Calculated properties

Formula & Space group & System & Theory & Remark & low-field ordinary Hall constant at 295 K, averaged over field directions (positive if hole-like) [×10⁻¹⁰ m³/C] \\
\hline
Co$_2$PdSe$_{12}$Ta$_4$ & C2/m & at the r2SCAN equilibrium geometry, lattice constants ordered b < a < c & LAK + Boltzmann transport with a constant mean free path & the same calculation in r2SCAN missed its lab check; without dispersion, so weakly bound layers or chains may lie too far apart; its Fermi surface is small, so slight doping could change this greatly; may not be converged; so anisotropic that a polycrystal's value can lie far from the mean; numerically unsure, as it hardly conducts in one direction & -110 \\